DFT results

KNa2Sb (space group Fm-3m) (compare: mixture) was studied in PBEsol against the same mixture, where its PBEsol decomposition energy ΔE_decomp (compound minus competing-phase mixture) equals -6 meV atom⁻¹.
Within PBEsol against the same mixture, NaPbF3 (space group R3c) (compare: mixture) is found to have a PBEsol decomposition energy ΔE_decomp (compound minus competing-phase mixture) of 11 meV atom⁻¹.
PtPdCuS3 (space group Imm2, no. 44) (compare: mixture) was studied in PBEsol against the same mixture, where its PBEsol decomposition energy ΔE_decomp (compound minus competing-phase mixture) equals 28 meV atom⁻¹.
GeF2 (space group P212121, no. 19) (compare: mixture) was studied in PBEsol against the same mixture, where its PBEsol decomposition energy ΔE_decomp (compound minus competing-phase mixture) equals -13 meV atom⁻¹.
MoTi2Si6 (space group C222, no. 21) (compare: mixture) was studied in PBEsol against the same mixture, where its PBEsol decomposition energy ΔE_decomp (compound minus competing-phase mixture) equals -5 meV atom⁻¹.
Within PBEsol against the same mixture, Os3CeB2 (space group P6/mmm, no. 191) (compare: mixture) is found to have a PBEsol decomposition energy ΔE_decomp (compound minus competing-phase mixture) of -5 meV atom⁻¹.
Within PBEsol against the same mixture, beta-Cr2P2O7 (compare: mixture) is found to have a PBEsol decomposition energy ΔE_decomp (compound minus competing-phase mixture) of 125 meV atom⁻¹.
Within PBEsol against the same mixture, NaLuS2 (space group R-3m) (compare: mixture) is found to have a PBEsol decomposition energy ΔE_decomp (compound minus competing-phase mixture) of -163 meV atom⁻¹.
AgLi2F6 (space group P42/mnm, no. 136) (compare: mixture) was studied in PBEsol against the same mixture, where its PBEsol decomposition energy ΔE_decomp (compound minus competing-phase mixture) equals 0.0 meV atom⁻¹.
GeSiO4 (space group R3) (compare: mixture) was studied in PBEsol against the same mixture, where its PBEsol decomposition energy ΔE_decomp (compound minus competing-phase mixture) equals 62 meV atom⁻¹.
WTiC2 (space group P63/mmc, no. 194) (compare: mixture) was studied in PBEsol against the same mixture, where its PBEsol decomposition energy ΔE_decomp (compound minus competing-phase mixture) equals -12 meV atom⁻¹.
YLaO3 (space group R3c, no. 161) (compare: mixture) was studied in PBEsol against the same mixture, where its PBEsol decomposition energy ΔE_decomp (compound minus competing-phase mixture) equals 34 meV atom⁻¹.
Within PBEsol against the same mixture, BaK2SiO4 (space group I4/mcm, no. 140) (compare: mixture) is found to have a PBEsol decomposition energy ΔE_decomp (compound minus competing-phase mixture) of 49 meV atom⁻¹.
GaDy3Ba6O12 (space group P2/c, no. 13) (compare: mixture) was studied in PBEsol against the same mixture, where its PBEsol decomposition energy ΔE_decomp (compound minus competing-phase mixture) equals 28 meV atom⁻¹.
Within PBEsol against the same mixture, cubic ZrCaF6 (space group Fm-3m, no. 225) (compare: mixture) is found to have a PBEsol decomposition energy ΔE_decomp (compound minus competing-phase mixture) of -4 meV atom⁻¹.
Within PBEsol against the same mixture, AlPt2Y (space group P63/mmc, no. 194) (compare: mixture) is found to have a PBEsol decomposition energy ΔE_decomp (compound minus competing-phase mixture) of 17 meV atom⁻¹.
Ni3Th7As14 (space group Imm2, no. 44) (compare: mixture) was studied in PBEsol against the same mixture, where its PBEsol decomposition energy ΔE_decomp (compound minus competing-phase mixture) equals 20 meV atom⁻¹.
Within PBEsol against the same mixture, AgK2F6 (space group C2/m, no. 12) (compare: mixture) is found to have a PBEsol decomposition energy ΔE_decomp (compound minus competing-phase mixture) of -47 meV atom⁻¹.